Hole transport in monoclinic CuAuTeSe3 (space group P21/m) was studied in HSE06 + SOC, where its highest power factor over relaxation time (with a coefficient of at least 100 microvolt per K, 300 K) equals 4.4 ×10¹⁰ W/(m K² s). Free carriers (electrons) in trigonal Mg2Ga2Se5 (space group P-3m1) was studied in r2SCAN + SOC (remark: The undoped crystal's own electrons and holes change the coefficient by 10 μV/K or more up to 10¹⁸ per cm³ at 900 K, and the second set's often at heavier doping and lower temperature too. Those values hang on the gap, and on giving electrons and holes the same relaxation time. r2SCAN usually makes a gap too narrow. HSE06 gives these bands a gap of 1.24 eV), where its highest power factor over relaxation time (900 K) equals 14 ×10¹⁰ W/(m K² s). Hole transport in trigonal ordered Mg0.2Zn0.8S (space group P3m1) was studied in HSE06 + SOC, where its highest power factor over relaxation time (300 K) equals 5.6 ×10¹⁰ W/(m K² s), its highest power factor over relaxation time (600 K) equals 17 ×10¹⁰ W/(m K² s) and its highest power factor over relaxation time (900 K) equals 32 ×10¹⁰ W/(m K² s). Hole transport in rhombohedral ordered Bi2Te1.5Se1.5 (space group R3m) was studied in r2SCAN + SOC (remark: The undoped crystal's own electrons and holes change the coefficient by 10 μV/K or more up to 10¹⁹ per cm³ at 300 K, up to 10²⁰ at 600 K and up to 10²⁰ at 900 K, and the second set's often at heavier doping and lower temperature too. Those values hang on the gap, and on giving electrons and holes the same relaxation time. r2SCAN usually makes a gap too narrow. HSE06 gives these bands a gap of 0.17 eV), where its highest power factor over relaxation time (300 K) equals 9.9 ×10¹⁰ W/(m K² s), its highest power factor over relaxation time (600 K) equals 18 ×10¹⁰ W/(m K² s) and its highest power factor over relaxation time (900 K) equals 26 ×10¹⁰ W/(m K² s). Hole transport in orthorhombic potassium yttrium borohydride (space group Cmcm) was studied in r2SCAN + SOC, where its highest power factor over relaxation time (600 K) equals 12 ×10¹⁰ W/(m K² s) and its highest power factor over relaxation time (900 K) equals 12 ×10¹⁰ W/(m K² s). Hole transport in rhombohedral CsDyS2 (space group R-3m) was studied in r2SCAN + SOC, where its highest power factor over relaxation time (300 K) equals 9.4 ×10¹⁰ W/(m K² s). Free carriers (electrons) in orthorhombic hafnium carbodiimide (space group Pbcn) was studied in r2SCAN + SOC, where its highest power factor over relaxation time (900 K) equals 34 ×10¹⁰ W/(m K² s). Hole transport in trigonal Sr5Nb4O15 (space group P-3c1) was studied in r2SCAN + SOC (remark: The holes are so heavy that they may hop rather than move in bands, which the calculation assumes), where its highest power factor over relaxation time (600 K) equals 14 ×10¹⁰ W/(m K² s) and its highest power factor over relaxation time (900 K) equals 15 ×10¹⁰ W/(m K² s).